Computed values

* hydroxylated α-cristobalite SiO2(101) (single silanols, 4.9 OH/nm²), band of the Si-O stretch of OH bonded to Si (mixed with the motion of the slab's own bonds; the higher in wavenumber of 2 such; 3 modes per cell) at the reacting site before the step O-Hf(C5H5)2Cl* + H2O → O-Hf(C5H5)2(OH)* + HCl (earlier: HfCp2Cl2 binds at O-H and loses Cl as HCl), lateral cell size 1.6 nm²: rev-vdW-DF2 avg. bond length (stretching bonds) 1.636 Å